First-principles data

formula & case & theory & remark & result \\
\hline
ordinary Si-Si bond close to the interface of SiO2 with Si0.75Ge0.25(001) coherently strained to Si & 1.6 Å deep in Si0.75Ge0.25, measured from interface 1 & HSE06 & one site in one model; one charge is only metastable; this method missed its lab check & trap energy ET − EV for the +2/+1 transition, with respect to the Si0.75Ge0.25 valence band -0.30 eV; trap energy ET − EV for the +2/0 transition, with respect to the Si0.75Ge0.25 valence band -0.71 eV; trap energy ET − EV for the +1/0 transition, with respect to the Si0.75Ge0.25 valence band -1.12 eV \\
N on Si's site near the interface of pseudomorphic Si0.75Ge0.25 on Si(001) & d_int = 0.3 Å in Si0.75Ge0.25 (interface #1), 1NN shell: 1 Ge, 3 Si & r²SCAN & one site in one model; the same calculation in HSE06 missed its lab check & trap energy ET − EV for the 0/-1 transition, with respect to the Si0.75Ge0.25 valence band 0.34 eV \\